amorphous InGaZnO4 of low density (5.24 g/cm³), O atom (neighbours Ga at 1.85 Å (which has 4 O), Zn at 1.93 Å (4 O), In at 2.17 Å (6 O); 3.27 Å from the defect) at an O vacancy (charge 0; the missing O was bonded to 1 Ga and 2 Zn; nearest metals Ga at 1.6 Å, Zn at 1.7 Å, Zn at 2.1 Å, Zn at 2.9 Å and Ga at 3.0 Å)
functional: r2SCAN
remark: such values missed their lab check; a learned potential made the glass; includes a lasting rearrangement of the glass
electric quadrupole coupling constant C_Q of the O-17 nucleus: 4.26 MHz
electric field gradient asymmetry parameter: 0.39

amorphous oxide with a metal composition of In:Ga:Zn = 1:3:2, O atom (bonded to 2 In and 1 Ga; 3.19 Å from the defect) at an O vacancy (charge 0; the missing O was bonded to 1 In, 1 Ga and 1 Zn; nearest metals Zn at 1.5 Å, Ga at 1.6 Å, In at 2.5 Å, Ga at 3.1 Å and Ga at 3.1 Å)
functional: HSE06 on r2SCAN geometries
remark: such values missed their lab check; a learned potential made the glass
electric quadrupole coupling constant C_Q of the O-17 nucleus: 5.21 MHz

amorphous ternary oxide containing indium and gallium in a mole ratio of 1 to 1, O atom (bonded to 2 In and 1 Ga at 1.94 to 2.19 Å), defect-free, melt-quenched sample 1
functional: HSE06 on r2SCAN geometries
remark: such values missed their lab check; a learned potential made the glass
electric quadrupole coupling constant C_Q of the O-17 nucleus: -4.30 MHz

amorphous oxide with a metal composition of In:Ga:Zn = 2:1:2, O atom (bonded to 3 In and 1 Zn; 3.44 Å from the defect) at interstitial H (charge +1; as a hydroxyl; nearest metals In at 2.5 Å, In at 2.7 Å, In at 2.8 Å, Zn at 2.8 Å and In at 2.9 Å)
functional: HSE06 on r2SCAN geometries
remark: such values missed their lab check; a learned potential made the glass; includes a lasting rearrangement of the glass
electric quadrupole coupling constant C_Q of the O-17 nucleus: 1.79 MHz

amorphous oxide with a metal composition of In:Ga:Zn = 1:1:4, O atom (bonded to 1 In, 1 Ga and 1 Zn; 3.83 Å from the defect) at interstitial H (charge +1; as a hydroxyl; nearest metals Ga at 2.4 Å, Zn at 2.6 Å, In at 2.6 Å, Ga at 3.1 Å and Ga at 3.5 Å)
functional: LAK on r2SCAN geometries
remark: such values missed their lab check; a learned potential made the glass
electric quadrupole coupling constant C_Q of the O-17 nucleus: 4.42 MHz

amorphous In₂O₃, O atom (bonded to 3 In; 3.05 Å from the defect) at an O vacancy (charge 0; the missing O was bonded to 3 In; nearest metals In at 1.7 Å, In at 2.0 Å, In at 2.6 Å, In at 3.8 Å and In at 3.8 Å)
functional: r2SCAN
remark: such values missed their lab check; a learned potential made the glass; it may ionize in a larger cell
electric quadrupole coupling constant C_Q of the O-17 nucleus: 5.85 MHz
electric field gradient asymmetry parameter: 0.43

amorphous ternary oxide containing gallium and zinc in a mole ratio of 5 to 1, O atom (neighbours Ga at 1.93 Å (which has 5 O), Ga at 1.93 Å (4 O), Ga at 2.00 Å (5 O); 2.69 Å from the defect) at an O vacancy holding one H (charge +1; as H on metal; the missing O was bonded to 3 Ga; nearest metals Ga at 1.8 Å, Ga at 2.2 Å, Ga at 2.4 Å, Ga at 3.3 Å and Ga at 3.5 Å)
functional: HSE06 on r2SCAN geometries
remark: such values missed their lab check; a learned potential made the glass
electric quadrupole coupling constant C_Q of the O-17 nucleus: 5.23 MHz
electric field gradient asymmetry parameter: 0.31

amorphous In-Ga-Zn oxide (In:Ga:Zn = 5:1:3), O atom (bonded to 1 In, 2 Ga and 1 Zn; 2.77 Å from the defect) at an O vacancy holding one H (charge +1; as H on metal; the missing O was bonded to 1 Ga and 2 Zn; nearest metals Ga at 1.9 Å, Zn at 2.0 Å, Zn at 2.3 Å, In at 3.0 Å and Ga at 3.4 Å)
functional: LAK on r2SCAN geometries
remark: such values missed their lab check; a learned potential made the glass
electric quadrupole coupling constant C_Q of the O-17 nucleus: 3.31 MHz